Computed values

[HSE06@PBE] TaNbSe2S2I4, atomically thin sheet, uniaxially strained in-plane by +3%, normal to a shortest lattice vector, remaining dimensions unchanged: IP = 5.40 eV
[PBEsol] TiCrN2 in P3m1: average volume per atom = 8.9 Å³ per atom